First-principles data

Within HSE06 hybrid DFT, La4Ga2N (No. 139) (remark: without LO-TO splitting) is found to have a highest-frequency Γ mode without LO–TO splitting of 320 cm⁻¹.